DFT results

According to HSE06 (relaxed in HSE06) + transition-state theory with r2SCAN prefactors, oxygen vacancy in 5:1:3 amorphous In-Ga-Zn oxide (In:Ga:Zn cation ratio) (168-atom sample no. 5) (remark: a learned potential made the glass; not checked against measurements) has a trap-limited defect diffusivity at 100 °C as log10(D in cm²/s), E_F at the CBM, trapping in charge state 0 of -20.3, a trap-limited defect diffusivity at 200 °C as log10(D in cm²/s), E_F at the CBM, trapping in charge state 0 of -16.2, a trap-limited defect diffusivity at 300 °C as log10(D in cm²/s), E_F at the CBM, trapping in charge state 0 of -13.5 and a trap-limited defect diffusivity at 400 °C as log10(D in cm²/s), E_F at the CBM, trapping in charge state 0 of -11.7.
At the HSE06 (relaxed in HSE06) + transition-state theory with r2SCAN prefactors level, interstitial H in amorphous In-Ga oxide (In:Ga = 1:2) (180-atom sample no. 2) (remark: a learned potential made the glass; the activation energy is too high, to judge by measurements) shows a trap-limited defect diffusivity at 100 °C as log10(D in cm²/s), E_F at the CBM, trapping in charge state -1 of -18.4, a trap-limited defect diffusivity at 200 °C as log10(D in cm²/s), E_F at the CBM, trapping in charge state -1 of -14.8, a trap-limited defect diffusivity at 300 °C as log10(D in cm²/s), E_F at the CBM, trapping in charge state -1 of -12.4 and a trap-limited defect diffusivity at 400 °C as log10(D in cm²/s), E_F at the CBM, trapping in charge state -1 of -10.8.